Calculated properties

HISS run on an O vacancy with added 2 H near the interface of amorphous Hf0.5Zr0.5O2 on amorphous SiO2, 1.2 Å into the amorphous Hf0.5Zr0.5O2 from interface 1 (remark: one site in one model; shallow levels aren't counted; the passivant doesn't stay bonded at the defect; a nearby site is lower; a lower state of another sort isn't counted; its depth differs with its charge) finished: energetically favored charge state with the Fermi level at the top of the valence band of amorphous Hf₀.₅Zr₀.₅O₂ = 4 e, charge state of lowest formation energy at the conduction band minimum of amorphous Hf₀.₅Zr₀.₅O₂ = 2 e